compound  system  method  remark  E_vac − E_CBM(bulk) averaged over both faces [eV]
a free-standing (100) film of 6 cation layers cut from polar orthorhombic (Pca21) ZrO2  polar axis c, bare  one-shot HSE06 on r2SCAN+rVV10 orbitals and geometries  not checked against measurements; the k-mesh can miss a band edge  2.92